Compound	Space group	Theory	Result
CsPuF₄	Pnma	r²SCAN+U	Cs-site Vzz 8.21 ×10²¹ V/m²; EFG asymmetry parameter η at the Cs site 0.75; magnitude of CQ(Cs) 0.681 MHz; highest nuclear quadrupole resonance frequency of cesium 0.137 MHz
BaAlSbS4	P21/m	r²SCAN+rVV10 shifted to the HSE06 gap	direct absorption edge (α = 1 μm⁻¹) 3.16 eV; computed E_onset − Eg 0.08 eV; direct absorption edge (α = 10 μm⁻¹) 3.47 eV; optical absorption coefficient for vertical transitions at a wavelength of 589 nm 0.00 per μm; ideal solar cell efficiency η (thickness L = 0.5 μm, direct absorption) 2.9 %
CdAm₆Si₂S₁₄	P3	r2SCAN	partial DOS of Cd 4d states at EF per eV and Cd atom 0.022; partial DOS of Am 6d states at EF per eV and Am atom 0.050; partial DOS of Am 5f states at EF per eV and Am atom 1.23; partial DOS of Si 3p states at EF per eV and Si atom 0.007; partial DOS of S 3p states at EF per eV and S atom 0.18
Na2Ba6Mn2Ru2O17	P63/mmc	r²SCAN+U	magnitude of CQ(Mn) 2.20 MHz; highest nuclear quadrupole resonance frequency of manganese 0.649 MHz; Ru-site Vzz -1.48 ×10²¹ V/m²; EFG asymmetry parameter η at the Ru site 0.02; magnitude of CQ(Ru) 16.5 MHz; highest nuclear quadrupole resonance frequency of ruthenium 4.94 MHz